Computed values

r2SCAN molecular dynamics gives the recoil ejection of F from the surface of HF-modified Ge(100) (1.6 HF nm⁻² added to the bare p(2×2) buckled-dimer surface) (1.28 nm² slab at 0 K, outermost F with 1 bond to substrate Ge, launched at 5.227 eV along the outward normal, single run) a normal translational energy E_n of F at time 7.75 fs of 3.93 eV, a normal translational energy E_n of F at time 16.65 fs of 2.54 eV, a normal translational energy E_n of F at time 27.15 fs of 1.68 eV, a normal translational energy E_n of F at time 40.65 fs of 1.20 eV and a normal translational energy E_n of F at time 55.65 fs of 0.96 eV.